Calculated properties

compound, symmetry, method, remark, excess enthalpy over a mechanical mixture of I4/mmm La₂PtN₂ and I4/mmm La₂PdN₂ [meV per atom]
orthorhombic PtPdLa₄N₄, No. 65, LAK, doubtful: it includes the strain energy of another functional's geometry, -1.549